compound; functional; remark; fragmentation energy at 0 K [eV]
dissociation of rearranged SnH(SiH3)⁺ into Sn(SiH3)⁺ and H in the gas phase; ωB97M-V//ωB97X-D3(BJ); not checked against measurements; 2.33
gas-phase dissociation InMe2(iBu)⁻ → InMe(iBu) + CH3⁻; ωB97M-V//ωB97X-D3(BJ); not checked against measurements; 2.97